{"formula": "In3GaAlP5", "sg": "Imm2", "xc": "PBEsol", "remark": "doubtful", "mean electronic relative permittivity": 10.65, "long-wavelength refractive index (mean over directions)": 3.264}